{"compound": "ScF3(100) at its fivefold site", "system": "ligand transfer F* + SOCl2 → Cl* + SOFCl, which hands Cl to a top Sc atom (originally bonded to 5 F), 1.62 nm² cell", "method": "transition-state theory on ωB97M-V//r2SCAN+rVV10", "remark": "r2SCAN+rVV10 missed its lab check on barriers; a lower path may exist; the products lie above the transition state", "log10 of the pseudo-first-order rate constant in s⁻¹ per free site, from the gas at 1 Torr and 250 °C": 2.2, "log10 of the pseudo-first-order rate constant in s⁻¹ per free site, from the gas at 1 Torr and 350 °C": 1.9, "log10 of the first-order rate constant in s⁻¹ for reaction of the adsorbed reactant at 150 °C": 0.1, "log10 of the first-order rate constant in s⁻¹ for reaction of the adsorbed reactant at 250 °C": 2.4, "log10 of the first-order rate constant in s⁻¹ for reaction of the adsorbed reactant at 350 °C": 4.0}